Calculated properties

r2SCAN+D3(BJ) predicts that a sheet of Ta2Te2Se (C2/m, #12) (1 monolayer) has an electron work function of 4.92 eV.
HSE12s gives Co4Ru3Ni (P-4m2, #115) a theoretical E_gap of 0.00 eV.
TASK predicts that β-osmium tetraphosphide has a theoretical E_gap of 1.65 eV. Experimentally, it has a band gap of 0.6 eV (h, triclinic, powder, 450 to 500 K, thermal gap, twice the resistivity activation energy, resistivity vs temperature).
hybrid DFT (HSE06) predicts that the (10-10) surface plane of MoNi3 (P6_3/mmc, #194) (8.7 Å thin film) (remark: doubtful: it includes the strain energy of another functional's geometry) has a surface energy σ of 2.44 J/m^2.
DFT (PBEsol) predicts that MoAlN2 (P3m1, #156) has an E_form of -0.70 eV atom⁻¹.
hybrid DFT (HSE06) predicts that the (100) surface plane of Sr2ZnPAs (P2_1/m, #11) (21.1 Å thin film) has an ionization potential (IP) of 3.36 eV.
hybrid DFT (HSE06) predicts that the (100) surface of BaMnAs2O8 (C2/m) (8.1 Å film) (remark: not the ground state) has a surface energy σ of 1.42 J/m^2.
r2SCAN+rVV10 gives Mo2S2SeTe (C2/m) (remark: doubtful) an effective mass of electrons of 0.81 m_0.
HSE06+D3(BJ) gives a sheet of HfSSe (P2_1/m, #11) (2-layer) a theoretical E_gap of 1.46 eV.
vdW-DF-C09 gives the point defect Ba_Y in YInSe2 (R-3m, #166) (1/7 substitution) (remark: doubtful: it includes the strain energy of another functional's geometry) a substitutional energy of 1.01 eV.
PBEsol+DMFT gives FeGaGe (Fddd, #70) a largest lasting magnetic moment of any d shell in the paramagnetic regime of 0.903 Bohr magnetons and a largest instantaneous d-electron local moment of 1.887 Bohr magnetons.
DFT (PBEsol) predicts that Ag substituting for Zn (9-fold site) in LaRh2Zn5 (Immm) (1 in 20) has a substitutional energy of 0.51 eV.
DFT (r2SCAN) gives the point defect Zn_In in InGa3N2Sb2 (C2, #5) (1/4 substitution) a substitutional energy of 0.33 eV.
r2SCAN+SOC gives YIrSi3 (I4mm, #107) an electronic density of states near the Fermi level (within about 0.2 eV) of 0.252 states/eV per atom.
rMS-RPBEl predicts that Zr3NbCu2 (P4/mmm, #123) (remark: doubtful: it includes the strain energy of another functional's geometry) has an E_form of -0.05 eV atom⁻¹.
DFT (r2SCAN) predicts that the point defect Cd_Al in ZrAl2Si (I4/mmm, #139) (1/18 substitution) has a unit cell dimension a of 3.847 angstrom, a lattice parameter c of 9.080 angstrom, a doped-site bond distance d_avg, averaged over the 12 nearest neighbours of 2.924 angstrom and a ΔV/V (per-atom volumes) of 1.004 %.